| crystal | symmetry | theory | remark | result |
|---|---|---|---|---|
| CsAg₂ClF₂ | P2₁/m | r2SCAN+rVV10 | - | 2p orbital population per F atom (occupied states) 5.8; occupied F 2p band center relative to the valence band maximum -2.11 eV |
| Rb2AgF5 | P4/mmm | r²SCAN | - | minimum silver–fluorine bond distance d_min 2.05 Å; minimum rubidium–fluorine bond distance d_min 3.01 Å |
| Nd2NiO4 | P42/ncm | r2SCAN+U | 4f levels left out | formation energy relative to the convex hull 26 meV atom⁻¹; volumetric mass density 7.41 g/cm^3; total magnetization excluding 4f moments 0.00 μB per formula unit |
| K₂ScNpTe₄ | P2/m | r2SCAN+rVV10 | - | splitting between the top valence band and the next same-spin band 0.22 eV |
| CaAl5 | P6/mmm | r²SCAN | - | K0 67 GPa |
| Sc3Zr3MnAs2 | P-62m | r²SCAN | - | mean interband ε″ (800–2500 nm) 38 |
| NaYUS₄ | Imma | r2SCAN+rVV10 | - | formation energy relative to the convex hull 64 meV atom⁻¹; atomization energy per atom 5.34 eV/atom; volumetric mass density 4.21 g/cm^3; formation enthalpy with spin-orbit coupling -1.939 eV/atom |
| Hf₄MoZn₃ | P4/mmm | r²SCAN | - | average net Bader charge per Hf atom 1.09 e; average net Bader charge per Mo atom -1.24 e; average net Bader charge per Zn atom -1.04 e |
| Th2IrAs2 | P63/mmc | r²SCAN | - | density of states at the Fermi level 0.62 per eV per atom |
| KVOCl₄ | C2 | r2SCAN+rVV10 | - | magnitude of e²qQ/h at the V site 2.74 MHz; highest nuclear quadrupole resonance frequency of vanadium 0.560 MHz; EFG Vzz (O) -1.16 ×10²¹ V/m²; EFG asymmetry parameter η at the O site 0.51; magnitude of e²qQ/h at the O site 0.721 MHz; highest nuclear quadrupole resonance frequency of oxygen 0.207 MHz |
| C₁₄H₁₆N₂OPd | P1̄ | r2SCAN+rVV10 shifted to the HSE06 gap | - | photon energy hν at the 1 per micron onset of direct absorption 2.94 eV; calculated offset of the absorption onset above the band gap 0.02 eV; photon energy hν at the 10 per micron onset of direct absorption 2.99 eV; linear absorption coefficient (direct transitions, 589 nm) 0.00 per μm; ideal solar cell efficiency for a 0.5 μm thick absorber with direct absorption only 4.5 % |
| Cr₃C₂ | Cmcm | r²SCAN | - | stiffness matrix element C44 157 GPa; stiffness matrix element C55 123 GPa; stiffness matrix element C66 160 GPa |
| Ta₅Mo₃ | P2/m | r²SCAN | - | K0 228 GPa |
| YSe₃O₉ | Cc | HSE06 | - | calculated min. direct gap 2.11 eV |
| Sr3Pd2Zn | Pnma | r²SCAN | - | volume per atom 28.9 Å³/atom |
| C₁₅H₂₀ClNO₃ | P1̄ | r2SCAN+rVV10 | - | m*_DOS (electrons) 7.8 m0; effective density of states in the conduction band at room temperature 5.5e+20 cm^-3; gap to the next-higher conduction band 0.09 eV; valence-band hole effective mass 25 m0; hole DOS mass mdh 12 m0; hole effective density of states (Nv) at room temperature 1e+21 cm^-3 |